DFT results

Formula & Space group & Theory & Remark & Electron band mass [m₀] \\
\hline
Na2LiRhH6 & P-3m1, trigonal & HSE06 & - & 0.55 \\
Cd4Zn2S3Se3 & P3m1 & r2SCAN & - & 0.13 \\
ordered Mg0.2Zn0.8Se0.2Te0.8 & Imm2, orthorhombic & PBEsol & - & 0.10 \\
ordered Hg0.5Zn0.5Se0.75Te0.25 & R3m, rhombohedral & mTASK & - & 0.07 \\
NaAgMgSnS4 & I-4 & BLYP & - & 0.26 \\
ordered MgS0.5Se0.25Te0.25 & I-42m, tetragonal & M06-SX & - & 0.27 \\
NaLiBF5 & C2/c & r2SCAN+D3(BJ) & - & 0.66 \\
SrHfNbVO8 & Cm & HSE12s+SOC & - & 1.25 \\
ordered Cd0.2Zn0.8Te & P3m1, trigonal & SG4 & - & 0.08 \\
K4PdPtS4 & Cm, monoclinic & r2SCAN & - & 0.96 \\
Ga5P4As & I-4m2 & r2SCAN & doubtful & 0.30 \\
CsRbPdH4 & Pmmm, orthorhombic & r2SCAN+SOC & - & 0.36 \\